Simulation summary

| Compound | Symmetry | System | Method | γ_surf [J/m2] |
|---|---|---|---|---|
| Co3CsO6(010) | #12 | slab thickness = 8.4 Å | SevenNet-l3i5 (machine-learned potential) | 0.8 |